OH-terminated α-cristobalite SiO2(101) (4.9 single silanols/nm²), etch step (*O)2SiF2 + HF(g) → (*O)SiF3 + *OH (HF breaking the Si-O back bond, with a neighbouring group of the surface as the proton's relay; once the site has reacted with 1 HF), 1.63 nm² cell by r2SCAN+rVV10 → Si-F separation at the saddle point (bond formed in the reaction) 1.71 Å, O-H distance at the transition state (a bond that the reaction forms, shorter of two) 1.01 Å, O-H distance at the transition state (a bond that the reaction forms, longer of two) 1.56 Å, F-H separation at the saddle point (bond broken in the reaction) 1.57 Å, O-H separation at the saddle point (bond broken in the reaction) 1.05 Å, Si-O separation at the saddle point (bond broken in the reaction) 1.81 Å
(100) silicon with a 2×1 dimer reconstruction and every dimer atom singly F-terminated, etch step (*Si)2(*SiF)SiF + HF(g) → (*Si)2SiF2 + *SiHF (HF breaking the Si-Si dimer bond; doped with As; As in place of a subsurface Si, two bonds from the site), 1.18 nm² cell by r2SCAN+rVV10 (remark: a state is metallic, and so sensitive to the k-mesh) → Si-F distance at the transition state (a bond that the reaction forms) 1.94 Å, Si-H distance at the transition state (a bond that the reaction forms) 2.08 Å, scissile F–H bond length in the transition structure 1.01 Å, TS bond distance of the Si–Si bond cleaved in the reaction 2.94 Å, lower limit on the imaginary-mode frequency ν_i at the saddle point 409 cm⁻¹